Calculated properties

compound, space group, system, functional, result
CdGeNBi, P3m1, -, DFT-PBE, density of states within about 0.2 eV of the Fermi energy 0.176 states/eV per atom; Fermi-surface average of vF 3.530 10⁵ m/s
orthorhombic NiSi, Pnma, "under uniaxial strain of +1% in the [010] direction, other dimensions fixed", DFT-PBE, density of states within about 0.2 eV of the Fermi energy 0.257 states/eV per atom; E(ε) − E(0) 0.779 meV atom⁻¹; uniaxial tensile stress (negative in compression) 2.186 GPa
ZrHfSiGe, Pmmm, in the unit cell of ZrTiSiGe, DFT-PBE, density of states within about 0.2 eV of the Fermi energy 0.406 states/eV per atom; Fermi-surface average of vF 4.541 10⁵ m/s
Hf5Nb, Pmm2, -, DFT-PBE, density of states within about 0.2 eV of the Fermi energy 0.879 states/eV per atom